We ran r2SCAN on the bound S–vacancy pair, with the vacancy on the Ta site, in hexagonal NTa [#187] (S next to 2 N) and found that its minimum S-N distance is 1.88 Å and its distance from S to the nearest ideal Ta lattice site (vacant) is 0.54 Å.